When TS1 for Si–O bond cleavage in Si(OH)3-OSiH3 (SiO2 cluster model) by aqueous HF2⁻ (4 further explicit waters, etchant at 1 mol/L, associative path; at this point: Si-F forms and H transfer) is calculated with ωB97M-V/SMD//B3LYP-D4, the Wiberg bond index (WBI) for the Si-O bond to the departing group is 0.63, the IAO atomic charge at the Si centre is 1.90 e, the charge of the departing O atom in the intrinsic atomic orbital basis is -1.04 e and the WBI(Si–F, forming) is 0.23. When transition state 2 of the Si(OSiH3)2Cl-OSiH3 + HF2⁻ reaction in aqueous solution (Si–O scission, cluster model of SiO2) (3 further explicit waters, etchant at 1 mol/L, associative path; at this point: H transfer) is calculated with ωB97M-V/SMD//B3LYP-D4, the Wiberg bond index (WBI) for the Si-O bond to the departing group is 0.46, the IAO atomic charge at the Si centre is 1.81 e and the charge of the departing O atom in the intrinsic atomic orbital basis is -0.90 e.